Simulation summary

Within HSE06 ΔSCF on r²SCAN geometries, an In atom (neighbours O at 2.12, 2.14, 2.20 and 2.25 Å; H at 1.87 Å; nearest metal Zn at 2.98 Å; 1.87 Å from the defect) at an O vacancy holding one H (charge +1; as H on metal; the missing O was bonded to 2 In and 2 Zn; nearest metals In at 2.0 Å, Zn at 2.2 Å, Zn at 2.2 Å, In at 2.6 Å and Zn at 3.2 Å) in a-InGaZnO4 (remark: not checked against measurements; a learned potential made the glass; without the cell's charged background, about 0.2 eV higher per unit of positive charge) is found to have an In 3d binding energy relative to the average for indium in the defect-free film of 0.74 eV.